Compound, Space group, Functional, Remark, Effective mass of electrons [mₑ]
RhClBr2, C2/m, rVV10, -, 1.08
Bi4S4I3Cl, P3m1, SOGGA, -, 0.71
NaAgTe, P6_3/mmc, GGA-PBEsol, doubtful: the gap is so narrow that the bands may be inverted, 0.03
LaBiGa2O6, R3, r²SCAN, -, 0.48
Cd2Mg2STeSe2, Amm2, MGGAC, -, 0.23
NaAg4Cl5, I4/mmm, DFT-LDA, -, 0.27
Cs2Zn2SnTe4, C2/m, r²SCAN, doubtful, 0.35
Li2PbSSe2, Cmc2_1, r²SCAN, -, 0.75
Ba2AuO2Br, R-3m, GGA-PBEsol, -, 0.63
FrYO2, P6_3/mmc, r²SCAN, -, 0.42
Rb2ScInI2Br4, P-1, r²SCAN, doubtful, 1.18
SrMg2As2O8, R-3, GGA-PBEsol, -, 0.41
Mg2CdZnS4, I-42m, HSE, -, 0.23
CaMnSiCO6, R3, GGA-PBEsol, -, 0.65
Cd4STe3, Pmm2, MS0, -, 0.09
Li2LaGaO4, I-42m, r²SCAN+D3(BJ)-ATM, -, 0.56